Calculated properties

1. isolated Ti adatom on Cu(111) under 1.5% biaxial compressive strain: transition-state theory on r²SCAN+rVV10 (remark: not checked against measurements; only a scale, as the barrier is under 3 kT) k_hop per path along the easiest direction (T = 25 °C) 1.9e+12 s⁻¹, k_hop per path along the easiest direction (T = 100 °C) 1.9e+12 s⁻¹, k_hop per path along the easiest direction (T = 250 °C) 1.9e+12 s⁻¹, k_hop per path along the easiest direction (T = 400 °C) 1.9e+12 s⁻¹
2. diamond cubic Si, point defect Ir_Si, total spin moment of 0 μB in the +1 charge state and 1 μB in the 0 charge state: r²SCAN (remark: the carrier changes its orbital on the way; from an extrapolated curve; such barriers missed their lab check, and real ones can be far lower) hole capture barrier Eb (classical, CCD, initial charge state q = 0) 0.30 eV
3. Se-site-doped 2H-WSe2 (P63/mmc) with an atomic ratio F/(Se + F) of 2.08% (6.7×10²⁰ cm⁻³), bulk, supercell with neutral dopants, fixed undoped r2SCAN+rVV10 lattice, Wyckoff site symmetry m, spin-orbit coupling omitted: LAK on r²SCAN+rVV10 geometries (remark: not checked against measurements; another form is close in energy, and other methods may prefer it; other states lie between the host-like edges) calculated doping-induced band gap change between the host-like band edges 0.015 eV
4. clean Ru(0001), ordered monolayer of the carboxylic acid C7H5F9O2 (R-COOH → RCOO* + ½ H2, R = 1H,1H,2H,2H-perfluorohexyl), Γ = 2.27 molecules nm⁻², 1/cell: r²SCAN+rVV10 on rev-vdW-DF2 geometries (remark: this kind of calculation missed its lab check; such changes were mostly too negative) work function change upon coating -0.75 eV
5. gas-phase ion-pair formation e⁻ + SbH2(NEt2) → SbH(NEt2)⁺ + H⁻ + e⁻: CCSD(T)//ωB97X-D3(BJ) (remark: not checked against measurements) thermodynamic threshold (T = 0 K) 8.39 eV
6. Si2N2O, recoil event initiated on the silicon sublattice, sinoite-type, c < b < a setting, N_3O_1 site, 200-atom supercell, 0 K, PKA direction ~3° from [010], 31° from a nearest-neighbour bond direction, impact parameter 0.9 Å to the N atom 1.5 Å ahead, one run with a 51.4 eV PKA: r²SCAN molecular dynamics number of surviving N vacancies 0.00, number of surviving O vacancies 0.00, number of surviving Si vacancies 1, number of displaced atoms remaining (interstitial, off-site or antisite) 3, number of same-species replacements 0.00, final PKA distance d_final from its starting site 5.2 Å
7. zircon-type HfSiO4, diffusion of interstitial Ta, path: the lowest for long-range travel along one line, charge +2: HSE06 (remark: not checked against measurements) E_mig 0.29 eV
8. 4H-SiC, H_i–V_Si, hexagonal Si site, spin moment 2 μB in charge state -1 and 1 μB in charge state -2, metastable in charge state -2: HISS (remark: the spin is unsure; such values missed their lab check) Eem for electron capture at q = -1 (vertical, if radiative) 0.61 eV, vertical photoionization energy for electron emission from charge state -2 1.47 eV, Eem for hole capture at q = -2 (vertical, if radiative) 2.21 eV, vertical hole photoionization energy of the defect in charge state -1 3.07 eV
9. reaction MoO2(acac)2* → MoO(acac)2* + O* on Mo(110) precovered with 1.1 acac per nm², 1.75 nm² cell, acac: acetylacetonate: RPBE//rev-vdW-DF2 (remark: the saddle has no imaginary mode on a rigid slab; the search may have missed a lower arrangement of the layer) apparent activation energy relative to the gas-phase reactant -1.87 eV
10. perovskite cell of 8 SrTiO3 units with co-substitution of 1 Sr by Ca and 1 Ti by Hf, one SQS supercell relaxed to zero stress, P1 symmetry: HSE06 on r²SCAN+rVV10 geometries (remark: not checked against measurements) calculated band gap 3.73 eV
11. a-GaZnO (Ga:Zn = 2:1), O atom (bonded to 3 Ga; 3.68 Å from the defect) at interstitial H (charge -1; as a hydroxyl; nearest metals Ga at 2.4 Å, Zn at 2.4 Å, Zn at 2.5 Å, Ga at 3.0 Å and Ga at 3.4 Å): r²SCAN (remark: such values missed their lab check; a learned potential made the glass; metals trap two of the electrons; includes a lasting rearrangement of the glass) electric quadrupole coupling constant C_Q of the O-17 nucleus -4.37 MHz, EFG asymmetry parameter η 0.79
12. the reaction Al(N(CH3)2)3* → Al(N(CH3)2)2* + N(CH3)2* on Al-terminated RuAl(100) precovered with 2.5 (Cp) per nm², 1.61 nm² cell: RPBE//rev-vdW-DF2 (remark: any barrier to entering the layer is left out; the top lies below the separated reactants or products) apparent activation energy relative to the gas-phase reactant 2.22 eV